Computed values

Crystal & System & Theory & Remark & log k (base 10, k in s⁻¹) for the surface reaction from the adsorbed state at 250 °C \\
\hline
a-HfO₂ (6.7 OH/nm²) & reaction [C2H5O]* + Ru(EtCp)2 → EtCp* + [C2H5O]Ru(EtCp) (Ru(EtCp)2 = bis(ethylcyclopentadienyl)ruthenium) at a full inhibitor layer of ethanol (bound by EtOH + OH* → C2H5O* + H2O; 5.9 per nm²), less one molecule per cell,, 1.19 nm² cell, gas at 10 Pa & transition-state theory on HSE06-D3(BJ)//r2SCAN+rVV10 & not checked against measurements; from a constrained structure, not a true saddle; one patch of a glass that a learned potential made; with estimated vibrations & -42.5 \\
amorphous TiO₂ at 4.1 OH per nm² with surface O-MoO₂Cl* formed via O-H* + MoO₂Cl₂ → O-MoO₂Cl* + HCl & reaction MoO2Cl* + H2 → MoHOCl(OH)*, 1.46 nm² cell, gas at 10 Pa & transition-state theory on optB88-vdW//r2SCAN+rVV10 & not checked against measurements; one patch of a glass that a learned potential made; the precursor's own reaction is doubtful; with estimated vibrations & -6.4 \\
methylated amorphous SiO₂ with 2.8 × 10¹⁴ Si-CH₃/cm² and 1.4 × 10¹⁴ OH/cm² (SiOCH model) & reaction Ru(tmm)(CO)3 → Ru(tmm)(CO)2* + CO (Ru(tmm)(CO)3 = tricarbonyl(trimethylenemethane)ruthenium) at a full inhibitor layer of pivalic acid (bound by tBuCOOH + OH* → C5H9O2* + H2O; 0.7 per nm²), 1.45 nm² cell, gas at 10 Pa & transition-state theory on optB88-vdW//r2SCAN+rVV10 & not checked against measurements; a spectator ligand has slipped on or left its metal; from a constrained structure, not a true saddle; one patch of a glass that a learned potential made; the constraint may raise the top; the slab may have a lower form; the true top may be higher; with estimated vibrations & -8.1 \\
amorphous Si3N4 with 4.3 NH2 and 4.3 NH per nm², carrying the product of N-H* + Mo(NtBu)2(NMe2)2 → N-Mo(NtBu)2(NMe2)* + HNMe2 & reaction Mo(NtBu)2(NMe2)* + H2 → MoH(NtBu)(NHtBu)(NMe2)*, 2.33 nm² cell, gas at 10 Pa & transition-state theory on rev-vdW-DF2//r2SCAN+rVV10 & not checked against measurements; its edge-sharing tetrahedra may be unusually reactive; one patch of a glass that a learned potential made; the slab has a lower form; with estimated vibrations & -1.6 \\
amorphous Al2O3 with 7.2 OH per nm² & reaction O-[C3H9Si]* + GaCl3 → O-GaCl2* + [C3H9Si]Cl at a full inhibitor layer of (dimethylamino)trimethylsilane (bound by SiMe3(NMe2) + H* → SiC3H9* + C2H7N; 2.7 per nm²), less one molecule per cell,, 1.11 nm² cell, gas at 10 Pa & transition-state theory on ωB97M-V//r2SCAN+rVV10 & not checked against measurements; one patch of a glass that a learned potential made; the slab has a lower form; with estimated vibrations & -6.4 \\
clean Ru(0001) surface & reaction [CHO2]* + HfCp(NMe2)3 → NMe2* + [CHO2]Hf(C5H5)(NMe2)2* (HfCp(NMe2)3 = (cyclopentadienyl)tris(dimethylamido)hafnium) at a full inhibitor layer of HCOOH (bound by HCOOH → CHO2* + ½ H2; 7.6 per nm²), less one molecule per cell,, 1.57 nm² cell, gas at 10 Pa & transition-state theory on rev-vdW-DF2//r2SCAN+rVV10 & not checked against measurements; with estimated vibrations & -14.1 \\
clean Cu(111) surface & reaction HBpin → C6H12BO2* + H* (by C-H scission; HBpin = pinacolborane), 0.88 nm² cell, gas at 10 Pa & transition-state theory on optB88-vdW//r2SCAN+rVV10 & r2SCAN+rVV10 missed its lab check on sticking probabilities; with estimated vibrations & -0.8 \\
clean TiN(100) surface & reaction [C2H5O]* + RuCp2 → C5H5* + [C2H5O]Ru(C5H5) (RuCp2 = bis(cyclopentadienyl)ruthenium) at a full inhibitor layer of ethanol (bound by EtOH → C2H5O* + ½ H2; 6.7 per nm²), 1.78 nm² cell, gas at 10 Pa & transition-state theory on rev-vdW-DF2//r2SCAN+rVV10 & not checked against measurements; from a constrained structure, not a true saddle; with estimated vibrations & -54.4 \\